{"formula": "tetragonal ScNbRhH2", "sg": "P4/nmm", "xc": "r²SCAN", "density [g/cm3]": 7.06, "decomposition energy ΔEd (compound minus competing phases) [meV atom⁻¹]": 72, "cohesive energy per atom [eV/atom]": 4.67, "density of states at the Fermi level [per eV per atom]": 0.49}
{"formula": "trigonal K2BaGe2Te2O12", "sg": "P-3", "xc": "vdW-DF-cx", "density [g/cm3]": 4.75}
{"formula": "tetragonal CaYH4", "sg": "P4/mmm", "xc": "r²SCAN", "density [g/cm3]": 2.99, "decomposition energy ΔEd (compound minus competing phases) [meV atom⁻¹]": 34, "cohesive energy per atom [eV/atom]": 3.29, "density of states at the Fermi level [per eV per atom]": 0.25}
{"formula": "Tl2HgGeSe4", "sg": "I-42m", "xc": "r²SCAN+rVV10", "density [g/cm3]": 7.66, "decomposition energy ΔEd (compound minus competing phases) [meV atom⁻¹]": -14, "cohesive energy per atom [eV/atom]": 2.94, "lab value": "density = 7.716 g/cm³ (tetragonal, calculated from X-ray cell)"}